DFT results

| Crystal | Case | Functional | Remark | Result |
|---|---|---|---|---|
| polar Pca2₁ phase of Hf0.25Zr0.75O2 with 3.12 cat.% Mg and compensating vacancies on 1.56% of O sites | unstressed, a single quasi-random Zr24Hf7MgO63 supercell, uniform P reversal in which polar and spacer layers trade places | DFT (PBEsol) | the same calculation in r2SCAN+rVV10 missed its lab check; real films switch at far lower fields | intrinsic coercive field from max. dE/dP along the path, forward switching 10.1 MV/cm; Ec (intrinsic, max. path slope, backward) 8.3 MV/cm |
| CoCl adsorbed on Al/Co-terminated CoAl(110) precovered with 6.6 CH3 per nm² | 0.91 nm² cell | RPBE//rev-vdW-DF2 | the same calculation in rev-vdW-DF2 missed its lab check on clean surfaces; the program warned about an electronic state | adsorption energy difference from the bare surface (positive if weaker) 1.40 eV |
| amorphous indium gallium zinc oxide with an atomic ratio of In:Ga:Zn = 1:1:2 | O atom (bonded to 3 In and 1 Zn; 3.58 Å from the defect) at interstitial H (charge -1; as a hydroxyl; nearest metals Zn at 2.5 Å, Zn at 2.6 Å, Ga at 2.7 Å, In at 2.9 Å and Zn at 3.0 Å) | LAK on r2SCAN geometries | such values missed their lab check; a learned potential made the glass; metals trap two of the electrons, and in HSE06 such forms are almost never as stable as charge +1; includes a lasting rearrangement of the glass | NQCC C_Q for ¹⁷O -2.53 MHz |
| one Pb atom on a free-standing trigonal-prismatic (1H) MoTe2 monolayer missing one Te atom from its upper face | adsorbed state for incidence from below | r2SCAN+rVV10 | - | Bader effective charge of Pb, positive for electron loss 0.46 e; Hirshfeld magnetic moment of Pb 0.71 μB; total spin magnetic moment 0.0 μB; shortest Pb-Te distance 2.99 Å |